Calculated properties

a shorted capacitor of polar (Pca21) Hf0.5Zr0.5O2 (001) between W(110) electrodes (8 cation planes thick, ordered alloy, bcc W strained to fit the film, abrupt single-domain model, polarization counted from cubic fluorite, with Ti in place of all the outermost cations at its top interface, at the top electrode) was studied in TASK on r2SCAN+rVV10 geometries (remark: the same calculation in r2SCAN+rVV10 missed its lab check; includes any change in the interface's bonding), where its change in electron Schottky barrier height on polarization reversal (P away from minus toward the electrode) equals -0.23 eV.

a shorted metal-ferroelectric-metal structure of Pca2_1 ZrO2(001) with Rh(111) as top and bottom electrodes (8 cation planes thick, fcc Rh strained to fit the film, abrupt single-domain model, polarization counted from cubic fluorite) was studied in PBEsol on r2SCAN+rVV10 geometries (remark: the same calculation in r2SCAN+rVV10 missed its lab check; includes any change in the interface's bonding), where its change in electron Schottky barrier height on polarization reversal (P away from minus toward the electrode) equals -0.34 eV.